| crystal | space group | functional | calculated absolute difference between the G0W0+SOC band gap and 0.95 eV [eV] |
|---|---|---|---|
| Cs2CaSnH6 | P4mm | derived from G0W0@r²SCAN (with r²SCAN's spin-orbit coupling added) | 0.05 |
| SrCaSi | P4/nmm | derived from G0W0@r²SCAN (with r²SCAN's spin-orbit coupling added) | 0.14 |